Computed values

We ran DFT-r2SCAN on Pt3Pd4V [Immm] and found that its avg. Bader charge (V) is 1.42 e, its avg. Bader charge (Pd) is -0.04 e and its avg. Bader charge (Pt) is -0.42 e.
When palladium disulfide [P21/c] is calculated with r2SCAN+rVV10, the avg. Bader charge (Pd) is 0.39 e and the avg. Bader charge (S) is -0.20 e.